We ran r2SCAN on Sn2NiLa (Cmcm) and found that its theoretical density is 7.67 g/cc, its decomposition energy (negative if stable) is -24 meV atom⁻¹, its atomisation energy per atom is 4.47 eV per atom and its D(EF) is 0.47 per eV per atom.
When AuBiO2 (C2/c) is calculated with r2SCAN, the E_f is -0.7 eV per atom.
When SnIn2Ni3 (Pmma) is calculated with r2SCAN, the modulus of rigidity is 57 GPa and the elastic modulus is 148 GPa.
When the (01-18) facet of ordered ZnTe0.5Se0.5 (R3m) is calculated with r2SCAN+rVV10, the specific surface energy is 0.5 J m-2.
We ran r2SCAN+rVV10 on the (100) surface of Sr3Lu2Si3O12 (Ia-3d) (remark: may be polar) and found that its specific surface energy is 1.8 J m-2.
When LiGaSn2O6 (Pnn2) is calculated with DD-r2SCANH with spin-orbit coupling, the offset of the lowest direct gap above the band gap computed with DD-r²SCANH is 0.00 eV.
When the (111) facet of Al6Na8HSi6O26Br (P1) is calculated with r2SCAN, the specific surface energy is 1.2 J m-2.
When PbTc2Mo4W7 (P4/nmm) is calculated with r2SCAN+rVV10, the magnetic moment is 0.0 μB per atom.
When double perovskite TiMnLa2O6 is calculated with r2SCAN+U, the cell volume per atom is 13 A^3/atom.
When Au3K2Te3 (P-62m) is calculated with r2SCAN, the theoretical density is 6.14 g/cc, the decomposition energy (negative if stable) is 60 meV atom⁻¹, the atomisation energy per atom is 2.89 eV per atom and the D(EF) is 0.18 per eV per atom.
We ran r2SCAN+rVV10 on AlRh2Ni2Na2Si3 (P4mm) and found that its E_f is -0.5 eV per atom.
When Ag2CdSiS4 (Pmn21) is calculated with r2SCAN, the cell volume per atom is 22 A^3/atom.
When VTlO3 (Pbcm) is calculated with r2SCAN+rVV10, the cell volume per atom is 16 A^3/atom.
We ran PBEsol on the (21-30) facet of C14 Al2Hf and found that its specific surface energy is 1.9 J m-2.
We ran r2SCAN on the (0001) surface of Ni2Pt3 (R-3m) and found that its specific surface energy is 1.1 J m-2.
When Ga2AgLiO4 (Pc) is calculated with HSE06, the theoretical minimum direct band gap is 2.87 eV, the theoretical E_gap with SO coupling is 2.56 eV, the theoretical density is 5.32 g/cc and the decomposition energy (negative if stable) is 48 meV atom⁻¹.